Calculated properties

CaZn3S3Se (P3m1) by PBEsol -> volume 22 Å³ per atom
CaAl2HfO6 (R32) by r2SCAN -> volume 10 Å³ per atom